Simulation summary

F6 Fr3 Rh1 in #225 was studied in r2SCAN shifted to the HSE06 gap, where its E<sub>onset</sub> (direct absorption, α = 10/μm) equals 7.73 eV, its coefficient of direct absorption for 589 nm light equals 0.00 per μm and its ideal PCE at 0.5 μm absorber thickness (direct transitions only) equals 0.0 %.